Simulation summary

With DFT (PBE), we obtain for CsLiTa2O6 (R3m) (remark: doubtful: it includes the strain energy of another functional's geometry) a ΔEf of -2.45 eV/atom. With DFT (PBE), we obtain for Ir2CoSn7 (I4/mmm) a ΔEf of -0.17 eV/atom. Calculations on NiCoB2 (Pmn21) with AM05 (remark: doubtful: it includes the strain energy of another functional's geometry) yield a ΔEf of -0.38 eV/atom. With DFT (PBE), we obtain for ordered In0.75Al0.25P (R3m) a ΔEf of -0.35 eV/atom. With PBE+U, we obtain for Mn2Re2O7 (I41/amd) a ΔEf of -1.89 eV/atom. With DFT-LDA, we obtain for W7Re (C2/m) (remark: doubtful: it includes the strain energy of another functional's geometry) a ΔEf of 0.03 eV/atom. With MACE-MPA-0 (machine-learned potential), we obtain for hexagonal GaTe (P63/mmc) (remark: doubtful: it includes the strain energy of another functional's geometry) a ΔEf of -0.39 eV/atom. Experimentally, GaTe (C2/m) has a formation enthalpy of -78.8 kJ/mol (298 K, calorimetry). With PW91, we obtain for ordered In0.5Ga0.5P (P3m1) a ΔEf of -0.30 eV/atom. With PBE+U, we obtain for Gd4NiAs (P4/mcc) a ΔEf of -0.52 eV/atom. Calculations on ordered Zr0.5Hf0.5N (P4/mmm) with r2SCAN meta-GGA yield a ΔEf of -1.98 eV/atom. Calculations on RbMgFeF6 (Imma) with PBE+U yield a ΔEf of -3.20 eV/atom. Calculations on Ta2ReMoS8 (Pmm2) with PBE+D3(BJ) yield a ΔEf of -0.94 eV/atom. Calculations on tin monophosphide (F-43m) with PET-MAD-S 1.6 (machine-learned potential) yield a ΔEf of 0.27 eV/atom. With DFT-LDA, we obtain for BaMg2Pb (P4/mmm) (remark: doubtful: it includes the strain energy of another functional's geometry) a ΔEf of -0.11 eV/atom. With MACE-MPA-0+D3(BJ) (machine-learned potential), we obtain for K2TaNbO6 (Fm-3m) a ΔEf of -2.77 eV/atom. Calculations on Rh11Co4Zn (P2/m) with DFT (PBE) yield a ΔEf of 0.40 eV/atom. With DFT (PBE), we obtain for Hf3W3Ti2C4 (P3m1) (remark: doubtful: it includes the strain energy of another functional's geometry) a ΔEf of -0.22 eV/atom. With DFT-LDA, we obtain for TaNbN2 (Pmm2) a ΔEf of -1.84 eV/atom. With DFT (PBEsol), we obtain for Hf4S7Te (R3m) a ΔEf of -1.49 eV/atom. With DFT (PBE), we obtain for Hf2TiVO8 (Cmm2) (remark: doubtful: it includes the strain energy of another functional's geometry) a ΔEf of -3.10 eV/atom. With RPBE, we obtain for Mo3Fe3Ga2C2 (P-4m2) (remark: doubtful: it includes the strain energy of another functional's geometry) a ΔEf of 0.04 eV/atom. Calculations on WReS2Se2 (P-6m2) with PBE+D3(BJ) yield a ΔEf of -0.47 eV/atom. With DFT-LDA, we obtain for ordered Ga2Se1.5Te1.5 (P2/m) a ΔEf of -0.29 eV/atom. With DFT (PBEsol), we obtain for AlSi2TaO8 (I-4m2) (remark: doubtful: it includes the strain energy of another functional's geometry) a ΔEf of -2.84 eV/atom. With AM05, we obtain for Sr2HfSnO6 (I4/m) a ΔEf of -2.88 eV/atom. Calculations on Ge2BiSbTe5 (P1) (P1 order with 67% unlike pairs) with SevenNet-l3i5 (machine-learned potential) yield a ΔEf of -0.11 eV/atom. Calculations on titanium nitride (P63/mmc) with DFT (PBEsol) yield a ΔEf of -1.78 eV/atom. Experimentally, TiN (NaCl type, Fm-3m) has a formation enthalpy of -336 kJ/mol (298 K). With DFT (PBEsol), we obtain for Au3CuSn4 (P-3m1) a ΔEf of -0.20 eV/atom. With DFT (PBE), we obtain for InAlO3 (R3m) a ΔEf of -2.19 eV/atom. Calculations on Ru3NiSi4 (Pm) with revPBE yield a ΔEf of -0.52 eV/atom. With MACE-MPA-0 (machine-learned potential), we obtain for TiNbS4 (Cmmm) a ΔEf of -1.03 eV/atom. Calculations on MnCr2As2O10 (Fddd) with PBE+U yield a ΔEf of -1.81 eV/atom.